DFT results

HfS8Sn2Ta (space group C2/m), antimony replacing tin (Sb_Sn), 1 out of 4 by r2SCAN+SOC (remark: doubtful: it includes the strain energy of another functional's geometry) → substitution energy 1.24 eV
SiO2 (space group Ama2), H substituting for O (site 1 of 3), 1 in 32 by r2SCAN+rVV10 → substitution energy 7.19 eV